First-principles data

Q: What does r²SCAN+D3(BJ) give for the hafnium zirconium bromide HfZrBr8 (space group P2) (remark: doubtful)?
A: The hole eff. mass (directional harmonic avg.) is 1.383 m₀.

Q: What does HSE give for the V-Au compound V8Au (space group I4/mmm) (+1% biaxial strain in the (001) plane)?
A: The computed bandgap is 0.00 eV.

Task: estimate the GGA-PBEsol result for the barium tantalum niobium oxide Ba2TaNbO7 (space group Cm).
Answer: formation energy -2.93 eV per atom

Task: estimate the r²SCAN-L result for the calcium gallium nitride CaGaN (space group P4/mmm).
Answer: density of states within about 0.2 eV of the Fermi energy 0.305 states/eV per atom and Fermi-surface average of vF 6.809 10⁵ m/s